1. BiIn [P4/mmm]: r2SCAN density of states within about 0.2 eV of the Fermi level 0.536 states/eV per atom, mean Fermi velocity 9.843 10⁵ m/s